DFT results

compound & space group & case & measured & functional & remark & result \\
\hline
silicon carbide & Pnnm & - & SiC (4H, P63mc): thermal conductivity = 4.9 W/(cm K) (300 K) & r2SCAN & - & lowest zone-center optical phonon frequency (negative if imaginary) 205.6 1/cm; average lattice thermal conductivity at room temperature 300.1 W m⁻¹ K⁻¹; isotropic average of the lattice thermal conductivity tensor at room temperature in the absence of isotopic disorder 332.4 W m⁻¹ K⁻¹ \\
CaNiSn3 & I4mm & - & - & LDA & - & density of states within about 0.2 eV of the Fermi energy 0.316 states/eV per atom \\
NaC2Se2 & C2/m & - & - & PBEsol & doubtful & orientationally averaged electronic relative permittivity ε_r,∞ 6.738; directionally averaged long-wavelength refractive index 2.596 \\
beryllium oxide & I4/m & (001) biaxial strain, ε_∥ = +4.5%, ε_⊥ = 0 & - & r2SCAN & - & mean NN distance 1.646 Å; minimum first-shell coordination distance d_min of O 1.646 Å; maximum first-shell bond length around oxygen 1.768 Å \\
TiNb2Al & P42/mmc & - & - & r2SCAN+D3(BJ)-ATM+SOC & - & density of states within about 0.2 eV of the Fermi energy 1.256 states/eV per atom \\
SrCd2AgZn & Fmm2 & - & - & MACE-MPA-0 (machine-learned potential) & - & mean atomic volume 24.9 Å³/atom \\
TaMoInC & P-6m2 & - & - & PET-MAD-S 1.6 (machine-learned potential) & - & mean atomic volume 15.2 Å³/atom \\
YHfNbO6 & P-31c & on the lattice of LaHfNbO6 & - & DD-RSH-CAM & - & calculated band-gap energy 6.44 eV \\